Computed values

Boltzmann equation in r2SCAN+U predicts that AlTiB2O6 (space group C2/c) (remark: without scattering by spins) has a κ_lat anisotropy ratio (max/min) at 300 K from BTE calculations using r2SCAN with a Hubbard U correction of 1.60, a lattice thermal conductivity along the least conductive direction at 300 K (BTE, r2SCAN+U) of 13.08 W m⁻¹ K⁻¹ and an average lattice thermal conductivity at 300 K from the Boltzmann transport equation with r2SCAN+U of 16.46 W m⁻¹ K⁻¹. r2SCAN+U predicts that MoSnLi₂O₆ (space group R3) has an average volume per atom of 10 A^3/atom. HSE06 gives lanthanum orthoantimonate (space group P2₁/c) a calculated smallest valence-to-conduction band separation at the same k-point of 4.22 eV, a density of 6.57 g/cc and an energy relative to competing phases of 14 meV per atom. the Bethe-Salpeter equation for an X-ray absorption spectrum (on r2SCAN's bands) predicts that Zn(N3)2 (space group P21/c) (remark: at one of N's 6 sites) has a Bethe–Salpeter N 1s photoabsorption cross section at the lowest-energy peak of 3.57 Mb. Boltzmann equation in r2SCAN+U, with O's mass set to 4 gives rock-salt nickel oxide (temperature: 300, mass of: O, mass: 4.0) a mean relative phonon linewidth at 300 K (BTE, r2SCAN+U, one element's mass changed) of 1.20 %, an interband tunnelling share of the lattice thermal conductivity at 300 K (Boltzmann equation, r²SCAN+U, modified mass for one element) of 0.17 %, a proportion of heat-carrying phonon scattering caused by 4-phonon interactions at 300 K (Peierls-Boltzmann equation, r2SCAN with a Hubbard U correction, one element assigned a different mass) of 9.0 % and a mean free path above which phonons carry half of the heat at 300 K (Boltzmann transport equation, r²SCAN+U, altered mass for one element) of 173.2 nm. r2SCAN+U gives NiSrBa₃O₅ (space group P4/nmm) a minimum optical vibrational frequency of 28 1/cm. r2SCAN gives InNb₃N (space group Cmcm) a density of 8.45 g/cc, an energy relative to competing phases of 111 meV per atom, a cohesive energy (E_coh) of 5.86 eV atom⁻¹ and a DOS at the Fermi level of 0.63 per eV per atom. r2SCAN predicts that Ag₃CuMg₄Sb₄ (space group P4̄3m) has an E_form of -0.3 eV atom⁻¹. r2SCAN predicts that MgSb₂Se₄ (space group Pnma) has a calculated band gap Eg of 1.2 eV. HSE06 predicts that InTa3O8 (space group Cm) has a calculated band gap Eg of 0.7 eV. G₀W₀@r2SCAN gives silicon carbide (space group R3̄) a minimum direct G0W0 band gap (r2SCAN starting point) of 4.38 eV and a difference between the direct and fundamental band gaps (G0W0 from r2SCAN) of 0.11 eV. As measured, SiC (3C, F-43m) has a smallest direct gap of 5.8 eV (X5v-X1c critical point transition, assigned with band calculation, reflectivity). r2SCAN predicts that Co₂NiCaO₆ (space group Cm) has a magnetic moment of 0.0 μ_B/atom.